Computed values

## (010)-oriented Na₂ZnPH surface in P2₁/m, #11, slab thickness = 9.9 Å
HSE results
calculated band gap: 2.46 eV